* Na$_3$PdAs$_3$(010) surface in Pnma, No. 62, slab: large: BEEF-vdW, on RPBE's structures (remark: relaxed again to a volume 9% larger than its try's) adsorption energy of OH by BEEF-vdW -0.70 eV, adsorption energy of OOH by BEEF-vdW 2.35 eV, adsorption energy of OH less that of OOH by BEEF-vdW -3.05 eV
* LaNi$_2$Cu$_3$(10-10) surface in P6/mmm, No. 191: BEEF-vdW, on RPBE's structures adsorption energy of OH by BEEF-vdW -1.80 eV, adsorption energy of Cl by BEEF-vdW -2.49 eV, adsorption energy of Cl less that of OH by BEEF-vdW -0.69 eV
* Nd$_2$CuSn$_6$(131) surface in Cmmm, No. 65: BEEF-vdW, on RPBE's structures adsorption energy of OH by BEEF-vdW -1.37 eV, adsorption energy of OOH by BEEF-vdW 2.03 eV, adsorption energy of OH less that of OOH by BEEF-vdW -3.40 eV
* SrMg$_9$Ag$_2$(210) surface in I4$_1$/amd, No. 141: BEEF-vdW, on RPBE's structures adsorption energy of OH by BEEF-vdW -2.00 eV, adsorption energy of Cl by BEEF-vdW -2.41 eV, adsorption energy of Cl less that of OH by BEEF-vdW -0.41 eV